DFT results

## orthorhombic Sr2Ag4Zn3In [C222], Cu_Zn defect (8-fold site), 1 out of 9
r2SCAN+SOC results
remark: doubtful: it includes the strain energy of another functional's geometry
substitution energy: 0.46 eV

## 4H-SnS2, Cd_Sn defect, 1 out of 18
DFT-LDA results
substitution energy: 1.84 eV

## monoclinic BaBOF3 [P21/c], Cl_F defect (site 1 of 3), 1 out of 24
SevenNet-0 (machine-learned potential) results
substitution energy: 2.69 eV

## Ga2NAs [Pm], C substituting for N (site 3 of 3), 1 in 6
HSE results
remark: doubtful: it includes the strain energy of another functional's geometry
substitution energy: 1.25 eV